Computed values

formula	space group	method	result
Tl2PbCeI8	P2/m	r2SCAN+rVV10	NN Ce–I separation 2.98 angstrom; NN Pb–I separation 3.17 angstrom; NN Tl–I separation 3.29 angstrom
LaMg2Al2	I4/mmm	r2SCAN	closest Al–Al contact distance 2.53 angstrom; NN Mg–Al separation 2.84 angstrom; NN La–Al separation 3.42 angstrom